EAM (force field) run on intermetallic Fe3Ni2 (100) (space group C2/m), 5.7-Å-thick slab finished: surface energy = 1.96 J/m²
LDA run on AlCu (space group R-3m), (11-20) surface, 5.6 Å film finished: density of states within about 0.2 eV of the Fermi level = 0.408 states/eV per atom
r2SCAN run on scandium indium selenide ScInSe3 (space group P3m1), ultrathin sheet, number of layers: 2 (remark: doubtful: the k-mesh, or the interpolation on it, may be too coarse) finished: work function = 3.81 eV
PBE+D3(BJ) run on titanium tin selenide TiSn2Se6 (space group P-3m1), Ga replacing Sn, substitution level 1/8 finished: calculated gap between filled and empty levels = 0.000 eV
EAM (force field) run on intermetallic Ti2TaCo9 (space group P4/mmm) finished: shear modulus (Hill average) = 64.09 GPa, Young's modulus (Hill average) = 171.3 GPa, elastic constant C11 = 220.7 GPa, elastic constant C12 = 156.6 GPa, elastic constant C13 = 149.1 GPa, elastic constant C33 = 218.0 GPa
optB86b-vdW run on Co4Ge2PtRu2Si2 (space group P3m1) finished: density of states within about 0.4 eV of the Fermi level = 0.958 states/eV per atom, spin polarisation near the Fermi level = -5.24 %, largest spin moment on one atom = 0.841 μB
WC run on wurtzite CdSe (10-10), 14.9-Å-thick slab finished: electron affinity = 4.58 eV [measured: CdSe (hexagonal, P63mc): electron affinity = 4.95 eV]
PBEsol run on indium aluminum sulfide InAlS3 (space group P6_3/mmc), Sn replacing In, 12.5% Sn-doped (remark: doubtful: the moment doesn't fit the electron count, so bands are partly filled on this k-mesh) finished: net spin moment of the cell = 0.555 μB, largest spin moment on one atom = 0.095 μB
PBE run on Mo3WSi8 (space group Immm), (010) surface, 7.9 Å film finished: calculated band gap = 0.00 eV
PBE+D3(BJ) run on In4TeSe2S (space group P3m1), neutral Te vacancy, 32-atom cell, from the pure elements finished: defect formation energy = 1.44 eV
PBE run on NbVP2 (space group Imm2), (010) surface, 6.6 Å film finished: mean distance to the nearest neighbour = 2.425 Å, distance between the film's outermost nuclei = 5.513 Å, shortest distance between two atoms = 2.348 Å
PBE run on Ge2HfN4 (space group R3m), neutral Hf vacancy defect (6-fold site), supercell size: 28 atoms, reference: pure elements (remark: doubtful: it includes the strain energy of another functional's geometry) finished: defect formation energy = 10.92 eV
PBE run on indium aluminum oxide InAlO3 (space group C2/m) finished: energy of formation = -2.22 eV per atom
r2SCAN run on TiW (space group Cmmm), (100) surface, 9.4 Å film finished: mean distance to the nearest neighbour = 2.668 Å, distance between the film's outermost nuclei = 7.818 Å, shortest distance between two atoms = 2.599 Å
WC run on Pt (space group Fm-3m) (remark: doubtful) finished: density of states within about 0.4 eV of the Fermi level = 1.570 states/eV per atom
PBEsol run on yttrium niobium oxide YNbO4 (space group P2/c) finished: shortest distance between two atoms = 1.847 Å